Calculations on rhombohedral cobalt titanium oxide CoTiO3 (R-3) with BLYP yield a net spin moment of 0.60 μB per atom.

Calculations on TiRhNi2 (I4/mmm) with SCAN+rVV10 yield a net spin moment of 0.26 μB per atom.

With DFT-LDA, we obtain for tetragonal magnesium molybdenum nickel carbide MgMoNi2C (P4/mmm) (on the lattice of MgFeNi2C) a net spin moment of 0.10 μB per atom.

Calculations on RuWO5 (I4mm) with HSE06 hybrid DFT yield a net spin moment of 0.29 μB per atom.

Calculations on rhombohedral NiGeO3 (R3c) with GGA-PBEsol (remark: not the ground state) yield a net spin moment of 0.40 μB per atom.

Calculations on trigonal iron zinc germanide Fe2Zn2Ge (P-3m1) with r2SCAN meta-GGA yield a net spin moment of 0.94 μB per atom.

With r2SCAN+rVV10, we obtain for L12 MnPt3 (+1.6% biaxial strain in the (110) plane) a net spin moment of 1.16 μB per atom. Experimentally, unstrained MnPt3 (Cu3Au type, Pm-3m) has a saturation moment per atom of 1.01 μB (0 K, ordered state).

With GGA-PBEsol, we obtain for tetragonal barium manganese bismuth arsenide BaMn2BiAs (I4mm) (remark: not the ground state) a net spin moment of 0.87 μB per atom.